First-principles data

Sc3SnB5 in P-6m2 / PBE / theoretical density: 4.60 g/cm3 / signed distance to the hull of all other phases (positive above): 38 meV/atom / cohesive energy: 5.94 eV atom⁻¹ / density of states at the Fermi level: 0.38 per eV per atom
wurtzite cobaltous oxide / r2SCAN+rVV10 / heat of formation: -1.12 eV atom⁻¹ [observed: CoO (Fm-3m): formation enthalpy = -57.5 kcal/mol (298 K, crystalline)]